Within MACE-MPA-0 (machine-learned potential), CoIn4Ni8 [C2/m] is found to have a formation energy per atom of 0.01 eV atom⁻¹.

Within PBEsol+U, Gd3Pt2AuIn3 [P-62m] (on the lattice of La3Pt2AuIn3) is found to have a magnetization M of 2.44 Bohr magnetons per atom.

Within r²SCAN, VAu2 [P6/mmm] (remark: not the ground state; doubtful) is found to have a Debye temperature from elastic wave velocities of 231.5 K.

Mn3WO6 [R-3] (-1.5% uniaxial strain along [11-20], other dimensions held) was studied in HSE (remark: not the ground state), where its calculated band-gap energy equals 2.32 eV.

Nb2TiZr2N5 [R3m] (on the lattice of Cr2TiZr2N5) was studied in r²SCAN, where its mean nearest-neighbour (NN) spacing equals 2.160 Å and its average of the 6 shortest interatomic distances from the Nb site equals 2.177 Å.

ordered MoSe1.5Te0.5 [P3m1] was studied in rev-vdW-DF2, where its reciprocal of the direction-averaged inverse hole effective mass equals 1.271 m_0.

Within GGA-PBEsol, LiY2RuO6 [P21/c] (on the lattice of LiLa2RuO6) is found to have a maximum local spin moment of 1.941 Bohr magnetons.

Within HSE, GaBNAs [Pmm2] is found to have a near-Fermi-level density of states (DOS, window half-width ≈ 0.2 eV) of 0.259 states/eV per atom and a mean Fermi speed of 7.282 10⁵ m/s.

Within PBEsol+SOC, Sc4RhCo3 [P4/mmm] is found to have a near-Fermi-level density of states (DOS, window half-width ≈ 0.2 eV) of 0.489 states/eV per atom.

PtN2 [Pa-3] (-1.5% biaxial strain in the (111) plane) was studied in LDA (VWN), where its calculated band-gap energy equals 1.74 eV.

Pd2In3 [P-3m1] was studied in WC+SOC, where its near-Fermi-level density of states (DOS, window half-width ≈ 0.2 eV) equals 0.300 states/eV per atom.

Within GGA-PBEsol, Sc6TaO12 [R-3] (on the lattice of Gd6TaO12) is found to have a mean nearest-neighbour (NN) spacing of 2.117 Å and an average of the 7 shortest interatomic distances from the Sc site of 2.373 Å.

Within rev-vdW-DF2, TaMoSSe3 [P3m1] is found to have a ρ_calc of 7.435 g/cc, a mean nearest-neighbour (NN) spacing of 2.538 Å, a cell parameter a of 3.361 Å, a c of 12.46 Å and an average of the 6 shortest interatomic distances from the Mo site of 2.565 Å.

IrRh2Pt12 [I4/m] was studied in r²SCAN, where its V/N equals 15.1 Å³ per atom.

Cs2CuAuI6 [I4/mmm] was studied in TASK, where its CBM effective mass equals 0.54 m_0.

C12H14N4O2 [P21/c] (at 4.5 GPa) was studied in HLE16 (remark: doubtful), where its reciprocal of the direction-averaged inverse hole effective mass equals 8.023 m_0.